Relaxed structures from a DFT study of an ordered monolayer of the phosphonic acid C11H25O4P (R-PO(OH)2 → RPO3H* + H*, R = 11-hydroxyundecyl, H* on a surface anion) on bare AlN(10-10)

They can include metastable forms, forms that only their symmetry keeps from distorting, and reference structures, such as a clean host or a free molecule. Many lattices were held, and may come from another functional. Learned potentials proposed many of the starting structures, and made any amorphous part.

A slab (40 Al, 22 C, 50 H, 40 N, 8 O and 2 P atoms), relaxed in rev-vdW-DF2 with the first 40 atoms held:
162
Lattice="-13.2937 -1.4621 0 -0.3952 -5.8486 0 0 0 48" pbc="T T F"
N -5.389 -6.379 1
N -13.207 -4.917 1
N -2.651 -4.917 1
N -10.469 -3.455 1
N -7.731 -1.993 1
Al -12.383 -6.46 1.201
Al -9.645 -4.998 1.201
Al -6.907 -3.536 1.201
Al -4.17 -2.074 1.201
Al -1.432 -0.612 1.201
N -10.665 -6.383 1.84
Al -4.295 -5.133 1.763
N -7.927 -4.92 1.84
Al -12.113 -3.671 1.763
Al -1.557 -3.671 1.763
N -5.19 -3.458 1.84
Al -9.376 -2.209 1.763
N -13.008 -1.996 1.84
N -2.452 -1.996 1.84
Al -6.638 -0.747 1.763
N -4.031 -5.627 3.64
N -11.849 -4.165 3.64
N -1.293 -4.165 3.64
N -9.112 -2.703 3.64
N -6.374 -1.241 3.64
Al -10.961 -5.829 3.68
Al -0.405 -5.829 3.68
Al -8.223 -4.367 3.68
Al -5.485 -2.905 3.68
Al -2.747 -1.443 3.68
N -12.045 -7.092 4.535
Al -5.674 -5.846 4.512
N -9.308 -5.63 4.535
Al -2.936 -4.384 4.512
N -6.57 -4.168 4.535
Al -10.754 -2.921 4.512
Al -0.198 -2.921 4.512
N -3.832 -2.706 4.535
Al -8.017 -1.459 4.512
N -1.094 -1.244 4.535
N -5.412 -6.362 6.335
Al -9.578 -5.094 6.342
N -13.218 -4.894 6.343
N -2.676 -4.91 6.32
Al -6.853 -3.64 6.348
N -10.471 -3.415 6.323
Al -4.121 -2.186 6.345
N -7.734 -1.961 6.335
Al -1.376 -0.734 6.339
Al -12.317 -6.574 6.357
N -10.668 -6.324 7.234
Al -4.32 -5.114 7.224
Al -1.579 -3.678 7.208
Al -12.104 -3.633 7.223
Al -9.39 -2.156 7.232
N -13.04 -1.981 7.238
N -2.463 -1.996 7.238
Al -7.046 -6.574 7.271
N -7.932 -4.893 7.255
N -5.209 -3.429 7.269
N -4.031 -5.652 9.002
Al -8.243 -4.336 9.04
N -1.323 -4.223 9.036
N -9.114 -2.674 9.01
Al -2.747 -1.462 9.023
Al -10.969 -5.835 9.073
N -11.807 -4.124 9.054
Al -5.5 -2.901 9.076
Al -13.248 -1.475 9.08
N -6.373 -1.238 9.114
Al -13.466 -4.441 9.727
N -12.065 -7.024 9.881
N -9.286 -5.627 9.897
Al -2.965 -4.413 9.925
N -6.569 -4.191 9.925
N -3.818 -2.739 9.893
N -1.058 -1.351 9.91
Al -5.647 -5.842 9.986
Al -10.774 -2.773 9.968
Al -8.052 -1.457 9.977
H -9.409 -5.316 10.879
H -6.777 -3.951 10.915
H -3.843 -2.443 10.891
H -1.305 -1.157 10.906
O -5.121 -6.124 11.646
O -2.84 -4.964 11.578
O -10.322 -3.304 11.59
O -8.104 -2.017 11.64
P -3.711 -6.032 12.367
O -2.625 -1.52 12.382
P -9.014 -3.035 12.45
O -8.285 -4.31 12.738
H -10.514 -6.149 12.789
H -4.577 -3.382 13.014
H -11.491 -1.383 13.098
C -10.966 -6.814 13.547
H -5.93 -4.335 13.665
H -12.007 -4.215 13.74
C -4.891 -4.017 13.864
C -9.593 -2.102 13.882
C -3.984 -5.252 13.953
H -13.303 -5.332 14.208
H -5.885 -1.495 14.247
H -2.977 -4.981 14.319
H -8.694 -1.695 14.374
H -4.392 -6.002 14.649
C -12.349 -4.884 14.553
H -10.054 -2.826 14.579
C -11.31 -5.985 14.785
H -13.32 -2.249 14.905
C -4.833 -3.17 15.137
H -6.903 -2.619 15.144
H -10.378 -5.525 15.169
H -3.832 -2.701 15.216
C -5.925 -2.104 15.173
H -7.385 -5.446 15.433
H -1.305 -1.89 15.427
H -11.677 -6.659 15.585
C -0.32 -1.478 15.721
C -12.589 -4.072 15.828
H -4.936 -3.826 16.022
H -1.627 -4.722 16.199
H -11.623 -3.645 16.163
H -8.375 -6.555 16.383
C -7.408 -6.012 16.386
C -5.879 -1.188 16.398
H -8.556 -3.532 16.511
H -4.903 -0.666 16.452
H -12.911 -4.763 16.635
H -2.865 -5.833 16.815
C -1.86 -5.421 17.027
C -0.438 -0.703 17.038
H -5.924 -1.793 17.323
H -12.742 -1.747 17.303
H -9.533 -4.659 17.448
H -9.838 -1.645 17.421
C -8.596 -4.067 17.48
H -2.685 -2.817 17.452
C -7.409 -5.028 17.557
H -6.464 -4.451 17.567
H -0.688 -1.411 17.852
H -3.928 -3.878 18.137
C -1.904 -4.637 18.342
C -2.909 -3.485 18.305
H -11.325 -5.514 18.364
C -9.892 -2.106 18.427
H -7.434 -5.585 18.514
H -10.831 -2.687 18.458
H -0.893 -4.254 18.576
C -8.692 -3.04 18.609
H -7.758 -2.447 18.644
O -11.46 -5.937 19.235
H -2.165 -5.332 19.163
O -3.87 -1.588 19.402
C -10.364 -6.841 19.464
H -9.406 -6.285 19.498
H -8.768 -3.561 19.583
C -2.912 -2.653 19.573
H -1.901 -2.238 19.759
H -3.87 -1.035 20.204
H -3.184 -3.283 20.444
H -10.145 -1.41 20.469

A slab (40 Al, 22 C, 50 H, 40 N, 8 O and 2 P atoms), relaxed in rev-vdW-DF2 with the first 40 atoms held:
162
Lattice="-1.9475 10.235 0 -7.8182 1.4622 0 0 0 48" pbc="T T F"
N -2.256 0.931 1
N -7.336 3.856 1
N -4.598 5.318 1
N -1.861 6.78 1
N -6.941 9.704 1
Al -6.512 2.313 1.201
Al -3.774 3.775 1.201
Al -1.037 5.237 1.201
Al -6.117 8.161 1.201
Al -3.379 9.623 1.201
Al -1.162 2.178 1.763
N -4.794 2.39 1.84
N -2.057 3.852 1.84
Al -6.243 5.102 1.763
Al -3.505 6.564 1.763
N -7.137 6.777 1.84
N -4.399 8.239 1.84
Al -8.585 9.489 1.763
Al -5.847 10.951 1.763
N -9.48 11.163 1.84
N -0.898 1.683 3.64
N -5.979 4.608 3.64
N -3.241 6.07 3.64
N -8.321 8.994 3.64
N -5.583 10.456 3.64
Al -0.01 0.019 3.68
Al -5.09 2.944 3.68
Al -2.352 4.406 3.68
Al -7.433 7.33 3.68
Al -4.695 8.792 3.68
Al -2.541 1.465 4.512
N -6.175 1.681 4.535
N -3.437 3.143 4.535
Al -7.621 4.389 4.512
Al -4.884 5.851 4.512
N -8.517 6.067 4.535
Al -2.146 7.314 4.512
N -5.78 7.529 4.535
N -3.042 8.991 4.535
Al -7.226 10.238 4.512
N -2.275 0.951 6.328
Al -3.713 3.67 6.336
N -7.347 3.882 6.349
N -4.608 5.347 6.328
Al -8.787 6.593 6.346
N -1.86 6.806 6.331
Al -6.068 8.056 6.347
Al -3.328 9.512 6.34
N -6.967 9.727 6.335
Al -6.455 2.196 6.354
Al -3.928 0.748 7.225
Al -1.181 2.182 7.233
N -4.799 2.436 7.224
N -2.057 3.868 7.231
Al -6.242 5.132 7.239
Al -3.505 6.593 7.217
N -4.419 8.259 7.237
N -9.517 11.184 7.243
N -7.152 6.808 7.281
Al -8.601 9.517 7.268
Al -2.338 4.395 9.011
N -3.201 6.067 9
Al -4.714 8.808 9.02
N -5.611 10.455 9.01
Al -7.795 1.478 9.073
N -0.932 1.667 9.074
Al -5.116 2.909 9.05
N -5.945 4.628 9.065
Al -7.426 7.346 9.095
N -8.324 9 9.107
Al -7.599 4.344 9.845
Al -2.596 1.446 9.937
N -6.202 1.728 9.873
N -3.425 3.134 9.866
Al -4.815 5.863 9.936
N -8.481 5.999 9.92
N -5.746 7.5 9.913
N -3.055 8.976 9.894
Al -2.163 7.318 9.96
Al -7.279 10.362 9.964
H -3.499 3.423 10.859
H -0.955 4.731 10.902
H -5.781 7.829 10.9
H -3.276 9.189 10.886
H -6.72 3.929 11.497
O -2.627 0.965 11.641
O -4.335 5.515 11.602
O -6.807 9.939 11.624
O -2.132 6.794 11.654
H -0.666 2.549 12.125
H -5.14 2.346 12.325
C -7.408 4.005 12.4
O -2.219 4.361 12.4
P -2.962 5.669 12.383
P -5.448 10.109 12.393
O -4.713 8.801 12.486
H -7.528 1.855 12.571
H -7.548 6.154 12.591
H -5.974 5.491 13.02
C -7.092 2.698 13.136
C -7.052 5.317 13.112
C -5.598 2.432 13.328
H -2.847 8.309 13.699
H -5.1 3.284 13.829
H -8.003 10.602 13.779
C -3.393 6.256 14.048
H -4.487 6.381 14.043
C -5.868 10.83 14.012
C -5.351 1.145 14.122
H -7.611 2.723 14.111
H -3.171 1.376 14.231
C -2.768 7.576 14.515
C -7.439 5.391 14.59
H -6.517 7.358 14.582
H -8.464 5.005 14.744
H -3.157 5.426 14.74
H -8.269 7.366 14.728
H -1.696 7.449 14.74
H -5.717 10.018 14.741
C -7.362 6.843 15.079
H -5.582 1.325 15.19
H -6.762 4.752 15.19
H -3.091 10.153 15.199
H -4.594 8.133 15.486
C -3.516 8.122 15.733
C -3.098 9.538 16.119
H -1.713 1.924 16.334
H -7.089 9.169 16.484
H -2.058 9.542 16.5
C -7.227 6.998 16.597
H -3.409 7.44 16.6
H -5.072 10.076 16.795
H -6.188 6.757 16.896
H -8.689 8.558 16.927
H -7.871 6.258 17.106
C -7.608 8.399 17.087
C -4.027 10.191 17.143
C -1.79 1.441 17.329
H -2.29 4.097 17.295
H -3.821 2.122 17.652
H -0.795 1.566 17.801
H -3.95 9.663 18.11
C -2.833 2.199 18.153
H -2.533 6.347 18.229
C -2.444 3.667 18.305
H -4.376 4.636 18.525
C -7.304 8.612 18.565
H -6.217 8.709 18.737
H -1.457 3.711 18.804
H -7.531 10.565 18.851
H -2.94 1.73 19.149
C -3.414 4.568 19.07
H -7.656 7.747 19.149
O -7.995 9.752 19.124
C -2.806 5.963 19.229
H -4.66 7.066 19.399
H -2.131 8.238 19.735
H -1.863 5.874 19.799
C -3.682 7.001 19.91
O -3.102 8.311 19.873
H -3.641 4.131 20.059
H -3.881 6.705 20.96
